Computed values

With PBEsol, we obtain for a contact with 2 atomic layers of AlP sandwiched between Ca and GaP(110) a base-10 logarithm of the density of mid-gap states of 13.33 per eV and cm² and a work of separation of 2.46 J/m². With rev-vdW-DF2, we obtain for 2H-TaS2 an interlayer slip barrier per unit area of 2.52 meV Å⁻².